Calculated properties

MACE-MPA-0 (machine-learned potential) gives Co2CuNi (#65) a Hill shear modulus of 92.87 GPa, a VRH Young's modulus of 241.3 GPa, a Hill-averaged Poisson ratio of 0.299, a polycrystalline longitudinal sound velocity of 6.035 km/s, an aggregate shear-wave velocity V_S of 3.231 km/s and a Debye temperature (elastic) of 480.1 K. PBE+D3(BJ) gives ordered W0.75Mo0.25Se2 (#25) (-0.75% (010) biaxial strain) a longest Se bond length in the first coordination shell of 2.530 Å and a lattice strain perpendicular to the (010) planes of 0.297 %. GW (G0W0@PBE) predicts that ordered Mg0.5Zn0.5O (#166) has a theoretical bandgap of 4.19 eV. When Mg0.5Zn0.5O (alloy) is measured, the band gap is 4.5 eV (film). LAK predicts that MoFeGa (#107) (remark: doubtful) has a mean density of states in a window of roughly ±0.2 eV centred on E_F of 0.690 states/eV per atom and an average electron speed at the Fermi level of 3.123 10⁵ m/s.